DFT results

ZnO:Mo (P6_3mc, N_Mo = 5.9×10²⁰ cm⁻³, substitutional on 1.39% of the Zn sublattice), periodic dopant array, charge state q = 0, cell fixed to the undoped r2SCAN lattice, local symmetry 3m, no SOC | TASK on r2SCAN geometries (remark: not checked against measurements) | electron–dopant scattering potential (rms matrix element × cell volume) for states 0.40 Å⁻¹ apart and 0.54 eV from the band edge: 41 eV Å³
c-SrTiO3:Sn (Pm-3m) with Sn_Ti on 12.5% of Ti sites, 2.1×10²¹ cm⁻³, periodic dopants in the neutral charge state, lattice vectors of the r2SCAN-relaxed undoped host, spin-orbit effects omitted | TASK on r2SCAN geometries (remark: not checked against measurements; forms that distort the whole host were lower) | electron–dopant scattering potential (rms matrix element × cell volume) for states 0.80 Å⁻¹ apart and 0.09 eV from the band edge: 140 eV Å³
B-doped GaN (P63mc, 2.78% of Ga sites substituted, 1.2×10²¹ cm⁻³), periodic dopants in the neutral charge state, lattice vectors of the r2SCAN-relaxed undoped host, spin-orbit effects omitted | r2SCAN (remark: not checked against measurements) | electron–dopant scattering potential (rms matrix element × cell volume) for states 0.61 Å⁻¹ apart and 1.21 eV from the band edge: 40 eV Å³
GaN:F (P6_3mc, N_F = 6.1×10²⁰ cm⁻³, substitutional on 1.39% of the N sublattice), neutral-dopant supercell, cell held at the pristine r2SCAN lattice, mirror-only site symmetry, spin-orbit coupling omitted | TASK on r2SCAN geometries (remark: not checked against measurements; another form is close in energy, and other methods may prefer it) | electron–dopant scattering potential (rms matrix element × cell volume) for states 0.40 Å⁻¹ apart and 0.65 eV from the band edge: 180 eV Å³
cubic SrTiO3 (Pm-3m) with Ge on 6.25% of the Ti sites (1.0×10²¹ cm⁻³), periodic array of neutral dopants, at the undoped r2SCAN lattice, no spin-orbit coupling | LAK on r2SCAN geometries (remark: not checked against measurements) | electron–dopant scattering potential (rms matrix element × cell volume) for states 0.80 Å⁻¹ apart and 0.09 eV from the band edge: 70 eV Å³
cubic ZnS (F-43m) with I on 3.12% of the S sites (8.0×10²⁰ cm⁻³), periodic array of neutral dopants, at the undoped r2SCAN lattice, no spin-orbit coupling | HSE06 on r2SCAN geometries (remark: not checked against measurements) | electron–dopant scattering potential (rms matrix element × cell volume) for states 0.58 Å⁻¹ apart and 1.17 eV from the band edge: 90 eV Å³
strontium-doped R3m InGaZnO4 with a dopant concentration of 1.4×10²¹ cm⁻³ (11.1% of the zinc sites), host crystal with unmixed Ga and Zn layers at its undoped r2SCAN lattice constants, regularly spaced neutral dopants, without spin-orbit effects | r2SCAN (remark: not checked against measurements) | electron–dopant scattering potential (rms matrix element × cell volume) for states 0.73 Å⁻¹ apart and 1.51 eV from the band edge: 22 eV Å³
cubic SrTiO3 (Pm-3m) with F on 4.17% of the O sites (2.1×10²¹ cm⁻³), periodic array of neutral dopants, at the undoped r2SCAN lattice, no spin-orbit coupling | TASK on r2SCAN geometries (remark: not checked against measurements; forms that distort the whole host were lower) | electron–dopant scattering potential (rms matrix element × cell volume) for states 0.80 Å⁻¹ apart and 0.09 eV from the band edge: 9 eV Å³